stibnite antimony sulfide [Pnma], vacant sulfur site (Va_{S}), Wyckoff 4c, x = 0.2, y = 0.25, z = 0.31, in the chemical potential limit that most favors the defect by r2SCAN+rVV10 with HSE06 band edges (remark: further charges may be stable) -> formation energy (E_F = E_g/2) 0.70 eV
ClInS4Sb2 [C2/m], vacant sulfur site (Va_{S}), site multiplicity 4, Wyckoff letter i, coordinates 0.04, 0, 0.22 by r2SCAN+rVV10 with HSE06 band edges (remark: further charges may be stable) -> (0/2+) charge transition level above the VBM 1.37 eV, (0/2+) charge transition level below the CBM 0.83 eV, (2-/0) charge transition level above the VBM 1.41 eV, (2-/0) charge transition level below the CBM 0.79 eV
Ga2Zr [Cmmm], (110) slab, outermost layer a half layer of Ga, subsurface Ga and Zr by r2SCAN -> direction-averaged surface stress (tensile positive) 2.8 N/m
Ag2S3Te [Cc], vacant tellurium site (Va_{Te}), at the allowed chemical potentials that minimize its formation energy by r2SCAN with HSE06 band edges (remark: further charges may be stable) -> formation energy at the VBM for charge state -4 7.85 eV